Computed values

Q: What does GGA-PBEsol give for LuI3O9 (space group P21/c) (on the lattice of EuI3O9)?
A: The VRH shear modulus G is 27.07 GPa, the Hill-averaged Young's modulus is 60.42 GPa, the VRH Poisson's ratio is 0.116, the longitudinal sound velocity vl (polycrystalline) is 3.181 km/s and the transverse elastic wave velocity in the polycrystal is 2.097 km/s.

Q: What does PET-OMAD-S (machine-learned potential) give for Ta2Nb9 (space group C2/m)?
A: The VRH shear modulus G is 21.67 GPa, the Hill-averaged Young's modulus is 62.05 GPa, the VRH Poisson's ratio is 0.432, the longitudinal sound velocity vl (polycrystalline) is 4.192 km/s, the transverse elastic wave velocity in the polycrystal is 1.450 km/s and the elastic Debye temperature θD is 188.9 K.